First-principles data

Within PBEsol, polar orthorhombic (Pca21) Hf0.75Zr0.25O2 with Sc on 6.25% of the cation sites and compensating vacancies on 1.56% of the O sites (stress-free, one quasi-random Hf23Zr7Sc2O63 cell, single domain, axis 1 the long one and 3 along the polarization as counted from fluorite) (remark: not checked against measurements) is found to have an elastic constant C11 of 373 GPa, an elastic constant C22 of 382 GPa, an elastic constant C33 of 382 GPa, an elastic constant C23 of 129 GPa, an elastic constant C13 of 117 GPa and an elastic constant C12 of 148 GPa. Within r2SCAN, W-substituted orthorhombic Pca2_1 HfO₂ (W on 6.25% of cation sites) compensated by vacancies on 3.12% of cation sites (fully relaxed (zero stress), one Hf₂₉W₂O₆₄ SQS realization, single ferroelectric domain, Voigt axes 1 ∥ long lattice vector and 3 ∥ P counted from fluorite) (remark: not checked against measurements) is found to have an elastic constant C11 of 285 GPa, an elastic constant C22 of 358 GPa, an elastic constant C33 of 354 GPa, an elastic constant C23 of 107 GPa, an elastic constant C13 of 71 GPa and an elastic constant C12 of 102 GPa.